Calculated properties

CoGeTe (Pbca, orthorhombic), neutral tellurium vacancy defect, 24-atom cell, from the pure elements by WC (remark: doubtful: it includes the strain energy of another functional's geometry) => defect formation energy 3.14 eV
ilmenite-type ZnGeO3 (R-3, rhombohedral), palladium replacing zinc, 1 in 8 by HISS => calculated widest DOS gap near the Fermi level EF 4.423 eV, calculated HOMO-LUMO gap 4.423 eV, total spin magnetic moment of the cell 2 μB, maximum spin magnetic moment on a single atom 1.486 μB
Sr2Pt3PdAl4 (P-4m2, tetragonal), neutral aluminum antisite on the platinum site (4-fold site), 30-atom cell by DFT (r2SCAN) => average nearest-neighbor outward relaxation at the defect site 0.105 angstrom, maximum atomic displacement in the host lattice 0.143 angstrom
(10-10) MgSc4PtCu2 surface (R-3m, rhombohedral), 4.0 Å film by hybrid DFT (HSE06) (remark: doubtful: it includes the strain energy of another functional's geometry) => γ_surf 1.39 J/m^2
BaGa2B2O7 (Cmcm, orthorhombic), neutral boron vacancy defect, 24-atom cell by DFT (r2SCAN) => average nearest-neighbor outward relaxation at the defect site 0.149 angstrom, maximum atomic displacement in the host lattice 0.413 angstrom
Zr3Ta3Al2C4 (P3m1, trigonal), neutral zirconium vacancy defect (site 1 of 3), 36-atom cell by DFT (r2SCAN) => average nearest-neighbor outward relaxation at the defect site 0.114 angstrom, maximum atomic displacement in the host lattice 0.119 angstrom
NbIr5Ga4 (P4/mmm, tetragonal) by DFT-PBEsol (remark: without LO-TO splitting) => maximum zone-center phonon frequency (no LO-TO splitting) 260 cm^-1
(100) PtAu surface (Cmmm, orthorhombic), 6.9 Å film by DFT (r2SCAN) => DOS within ~0.2 eV of EF 0.758 states/eV per atom
ZrFe3B2 (P6/mmm, hexagonal), sulfur replacing boron, 1 in 12 by DFT (r2SCAN) => DOS within ~0.4 eV of EF 0.623 states/eV per atom, spin polarization near the Fermi level -42.38 %, total spin magnetic moment of the cell 18.77 μB, maximum spin magnetic moment on a single atom 1.350 μB
Co6HfZrTiSi6 (Fmm2, orthorhombic) by SevenNet-0 (machine-learned potential) => shear sound speed (polycrystalline) 2.601 km/s, elastic-constant Debye temperature TD 369.0 K
NaCl-type SnTe, molybdenum replacing tin, 1 in 16 by hybrid DFT (HSE06) (remark: doubtful: the moment doesn't fit the electron count, so bands are partly filled on this k-mesh) => calculated HOMO-LUMO gap 0.000 eV, total spin magnetic moment of the cell 3.75 μB, maximum spin magnetic moment on a single atom 3.146 μB
(11-20) AgInSe2 surface (P3m1, trigonal), 4.3 Å film by DFT (r2SCAN) => conduction band minimum below the vacuum level 3.82 eV